According to HSE06 ΔSCF on r2SCAN+rVV10 geometries, a surface Al atom (bonded to 3 O, and to N of the adsorbate; 0.3 Å above the adsorbate-free surface's top heavy atom) beside intact adsorbed HNEtMe on bare α-Al₂O₃ (0001) substrate (adsorbate coverage of 0.73 per nm²) (remark: its calibration, in a metal, may not carry over) has an Al 2p3/2 BE (vs. E_vac of the adsorbate-free surface, one-point calibration to experiment) of 78.14 eV.
At the HSE06 ΔSCF on r2SCAN+rVV10 geometries level, a surface Al atom (bonded to 3 N, and to O of the adsorbate; level with the adsorbate-free surface's top heavy atom; Al-N 1.83 to 1.94 Å, Al-adsorbate O 1.90 Å) beside intact adsorbed CoCp(CO)2 on AlN(101̄0) (clean surface) (adsorbate coverage of 1.08 per nm²) (remark: its lab check passed, but had no case like this; its calibration, in a metal, may not carry over) shows an Al 2p3/2 BE (vs. E_vac of the adsorbate-free surface, one-point calibration to experiment) of 78.80 eV.